According to PBEsol, GaSb (Pa-3) has an incompressibility of 52 GPa. When GaSb (beta-Sn type) is measured, the bulk modulus is 58.8 GPa (high-pressure phase, extrapolated to zero pressure, EDXD). At the MACE-MPA-0 (machine-learned potential) level, Ti2MnPt2CuAl2 (P-4m2) shows an incompressibility of 153 GPa.